DFT results

## ScPt2Zn2Ga2 [R-3m]
DFT (r2SCAN) results
volume: 16.3 Å³/atom

## CuAu₅ [P4/mmm, No. 123]
DFT (r2SCAN) results
volume: 16.5 Å³/atom

## Sr₆AgZn₂ [C2/m, No. 12]
DFT (r2SCAN) results
volume: 39.0 Å³/atom

## NiInNbS₃ [Cmcm, No. 63]
DFT (r2SCAN) results
volume: 18.6 Å³/atom

## LiGdP₄O₁₂ [C2/c, No. 15]
DFT (r2SCAN) results
volume: 12.5 Å³/atom

## TaV2O6 [P1]
r2SCAN+U results
volume: 11.4 Å³/atom

## La₃YAl₄ [P4/mmm, No. 123]
DFT (r2SCAN) results
volume: 26.6 Å³/atom

## Ba₂Pd₆GaSi [C2/m, No. 12]
DFT (r2SCAN) results
volume: 21.4 Å³/atom

## Y₂Sc₅Ir₃ [Cmc2₁, No. 36]
DFT (r2SCAN) results
volume: 21.4 Å³/atom

## Hf4PdAg [P4/mmm]
DFT (r2SCAN) results
volume: 19.9 Å³/atom

## K₂LiSbS₄ [I-42m, No. 121]
r2SCAN+rVV10 results
volume: 24.4 Å³/atom

## C₁₂H₁₀CuN₆S₂ [C2/c, No. 15]
r2SCAN+rVV10 results
volume: 10.7 Å³/atom

## TlPb₃S₄ [Pmmm, No. 47]
r2SCAN+rVV10 results
volume: 25.7 Å³/atom

## V₅Mo₂Al [I4/mmm, No. 139]
DFT (r2SCAN) results
volume: 14.0 Å³/atom

## KRuO₃ [R-3, No. 148]
DFT (r2SCAN) results
volume: 14.6 Å³/atom

## Li₂PbF₆ [P-31m, No. 162]
DFT (r2SCAN) results
volume: 11.2 Å³/atom